Computed values

r2SCAN gives Th2N2S (P-3m1) a distance to the next valence band of 0.83 eV.